Compound; Space group; System; Theory; Remark; Largest atomic magnetic moment [μB]; Lowest atomic magnetic moment (negative if opposed to the largest) [μB]; Net sum of the atomic magnetic moments (per 15-atom cell) [μB]
orthorhombic HfSi₂ (hafnium disilicide); Cmcm; free-standing [100] nanowire (d = 0.92 nm), 15 atoms/cell, cell formula Hf₅Si₁₀; RPBE on rescaled r2SCAN geometries; "partly reconstructed from the ideal cut; its moments gain little, and may vanish with more k-points"; 0.12; 0.00; 0.37